Simulation summary

PbPdBr$_{6}$ (C2/c, no. 15) / r2SCAN+rVV10 / hydrostatic bulk modulus 15.7 GPa